Computed values

Mo₃Ir (P2/m, monoclinic) was studied in r2SCAN, where its mean distance from the Ir site to its 14 nearest neighbours equals 2.880 Å.